Simulation summary

When the (110) surface of CaLaCuTe3 in P21/m (7.7 Å film) is calculated with TASK, the electron affinity χ is 2.32 eV.

We ran DFT-HSE06 on a (010) slab of orthorhombic CsAu2P in Cmcm (21.6 Å film) and found that its electron affinity χ is 1.84 eV.